{"compound": "monoclinic Mg2PtAg2Pd", "space_group": "Pm, monoclinic", "method": "PBEsol", "atomic volume [Å³/atom]": 16.1}
{"compound": "triclinic BaAu2SnSe3S", "space_group": "P1, triclinic", "method": "PET-OMat-S (machine-learned potential)", "atomic volume [Å³/atom]": 30.0}